First-principles data

* ZnGeF6 [R-3]: DFT-r2SCAN bulk elastic modulus 36 GPa